Q: What does DFT-HSE06 give for Cl on O's site in amorphous In-Zn oxide (In:Zn = 5:1) (at an O site originally bonded to Zn at 1.90 Å, In at 2.09 Å, In at 2.22 Å) (remark: a learned potential made the glass; not checked against measurements; one site in one model)?
A: The energy of the oxygen vacancy filling reaction with half a molecule of Cl₂ (defect charge 0 unfilled and +1 filled, Fermi level at the conduction band minimum, negative if favoured) is -3.75 eV and the energy of the oxygen vacancy filling reaction with half a molecule of Cl₂ (defect charge +2 unfilled and +1 filled, Fermi level at the conduction band minimum, negative if favoured) is -0.74 eV.

Task: estimate the RPBE//rev-vdW-DF2 result for SiH2I adsorbed on Si-terminated CoSi2(111) precovered with 6.3 I per nm² (1.12 nm² cell) (remark: the same calculation in rev-vdW-DF2 missed its lab check on clean surfaces).
Answer: ΔE_form with SiH₄, HI and H₂ gases as the energy reference 0.36 eV and ΔΔE_ads vs. clean surface (positive = weaker binding) 1.45 eV

Task: estimate the r2SCAN+rVV10 result for the etch step (*NH)(*O)2SiF + HF(g) + NH3(g) → (*NH)(*O)SiF2 + *OH + NH3(g) (HF breaking the Si-O back bond, with NH3 as the proton's relay; NH in place of one of the site's O neighbours) on α-cristobalite SiO2(101) with 4.9 single silanols per nm² (1.63 nm² cell) (remark: the saddle may be that of another motion).
Answer: zero-point correction to the barrier measured from the separated reactants 0.17 eV

Task: estimate the RPA@PBEsol//r2SCAN+rVV10 result for tetrakis(dimethylamido)hafnium(IV) on the bare (110) face of tungsten (coverage 0.88 per nm², intact) (remark: not checked against measurements; the RPA's k-mesh may be too coarse; at best metastable, as a reacted form is lower in r2SCAN+rVV10).
Answer: ΔE_ads (negative means binding) -3.39 eV

Task: estimate the PBEsol ΔSCF on r2SCAN+rVV10 geometries result for a C atom (in CO2; bonded to 2 O, and to O of the surface) of reacted CO2 (turned into CHO3 (with OH from the slab, on Hf)) on a-HfO₂ with OH coverage of 6.7 nm⁻² (coverage 0.84 per nm²) (remark: its lab check passed, but had no case like this; one small patch, and a learned potential made the glass; other products may be lower; less sure, as electrons probably drifted into a level that the hole pulls down).
Answer: C 1s core ionization energy (relative to the vacuum level of the surface with no adsorbate, calibrated using one experimental peak) 293.92 eV

Task: estimate the r2SCAN+rVV10 result for clean monoclinic WO₃(001) substrate after MoCl₅ adsorption (coverage 0.92 per nm², intact).
Answer: Bader net charge on the adsorbed molecule or its fragments 0.04 e, adsorption-induced vacuum level shift 0.14 eV and adsorbate magnetic moment, Hirshfeld spin analysis, magnitude 0.94 Bohr magnetons

Q: What does harmonic transition-state theory on RPBE//rev-vdW-DF2 give for H–Si bond scission of SiH* to H* + Si* over Rh(211)?
A: The log10 of the rate constant of the forward reaction in s⁻¹ at 200 °C is 13.0, the log10 of the rate constant of the forward reaction in s⁻¹ at 300 °C is 13.1, the log10 of the rate constant of the forward reaction in s⁻¹ at 400 °C is 13.1 and the log10 of the reverse rate coefficient in s⁻¹ per surface site at 300 °C, for unit coverages of the reacting species is 10.1.

Q: What does DFT-HSE06 give for the As_{O} defect in monoclinic ZrO₂ (charge 0, spin 1/2, on the O site with 3 Zr at a mean 2.09 Å, about C1 symmetry, nucleus: O with 4 Zr at 2.14 to 2.36 Å, 3.02 Å from the atom with the most spin) (remark: this charge is never the stable one)?
A: The smallest-magnitude principal value of the ¹⁷O hyperfine tensor is -11.5 MHz, the ¹⁷O A-tensor eigenvalue of intermediate magnitude is -11.7 MHz, the principal component of A(¹⁷O) with the largest absolute value is -21.2 MHz and the core contribution to the ¹⁷O Fermi contact term is 2.37 MHz.